{"compound": "monoclinic Cu2 S2 Se2 Si1 Zn1", "space_group": "Pc, No. 7", "system": "temperature: 600, bands: hse06, carriers: electrons, doping: 19", "method": "AMSET without the carriers' screening of phonons (r2SCAN's bands fitted to HSE06's, with spin-orbit coupling)", "μ_n at 600 K from AMSET [cm²/(V s)]": 173, "AMSET electron mobility along the second-best axis at 600 K [cm²/(V s)]": 166, "polar optical phonon (POP) fraction of intrinsic electron scattering at 600 K [%]": 94, "polar optical phonon scattering rate of electrons in the pure crystal at 600 K [per ps]": 42.1, "electron mobility at n = 10¹⁹ cm⁻³ and 600 K (AMSET) [cm²/(V s)]": 111, "electrical conductivity at an electron concentration of 10¹⁹ cm⁻³ and 600 K (AMSET) [S/cm]": 179}
{"compound": "V2Al", "space_group": "Fmmm", "method": "r2SCAN", "formation energy from the elements [eV per atom]": -0.18}
{"compound": "lukkulaisvaaraite (Ag₂Pd₁₄Te₉)", "method": "r2SCAN", "width of the spectral range with hyperbolic behavior [eV]": 0.00, "lowest plasma energy E_p over electric-field directions [eV]": 1.95, "plasma frequency anisotropy ω_p,mid/ω_p,max along the principal axes": 1}
{"compound": "HfSi2O6", "space_group": "C2/c", "method": "HSE06", "maximum directional lattice thermal conductivity κ_lat at T = 300 K (BTE with HSE06 force constants) [W/mK]": 14.30}
{"compound": "HgBeS2", "space_group": "I-42d", "system": "temperature: 300, mass of: S, mass: 79.0", "method": "Boltzmann equation in r2SCAN, with S's mass set to 79", "Tr(κ_ph)/3 at T = 300 K from the phonon Boltzmann equation at the r2SCAN level, with one atomic species assigned a different mass [W/mK]": 1.84, "r2SCAN Boltzmann-transport lattice thermal conductivity κ_l along the best-conducting direction at 300 K after mass substitution on one element [W/mK]": 1.97, "lowest directional κ_L at 300 K (r2SCAN, phonon BTE, mass of one element altered) [W/mK]": 1.59, "ratio of maximum to minimum directional lattice thermal conductivity at 300 K from the Boltzmann transport equation with r2SCAN and an altered atomic mass for one element": 1.24, "isotopically pure average lattice thermal conductivity at 300 K (r2SCAN, BTE, one element's mass changed) [W/mK]": 1.85, "average phonon linewidth-to-frequency ratio at 300 K from the r2SCAN Boltzmann transport equation with the mass of one element modified [%]": 3.00}
{"compound": "greenockite (CdS)", "method": "HSE06", "calculated electronic band gap [eV]": 2.19, "observed": "band gap = 2.4 eV (295 K)"}
{"compound": "ilmenite-type ZnGeO3", "space_group": "R-3", "system": "temperature: 300", "method": "Boltzmann equation in PBEsol", "PBEsol-BTE ⟨κ_lat⟩ at 300 K [W/mK]": 8.41, "lattice thermal conductivity along the least conductive direction at 300 K (BTE, PBEsol) [W/mK]": 6.22, "κ_L,max/κ_L,min at 300 K from the PBEsol phonon BTE": 1.53, "average phonon linewidth-to-frequency ratio at 300 K from the Boltzmann transport equation with PBEsol [%]": 1.96, "relative contribution of phonon coherences to the lattice thermal conductivity at 300 K (BTE, PBEsol) [%]": 4.35}
{"compound": "monoclinic Cd1 Cu2 Ge1 Se1 Te3", "space_group": "Cm, No. 8", "method": "r2SCAN", "average volume per atom [Å^3/atom]": 27.2}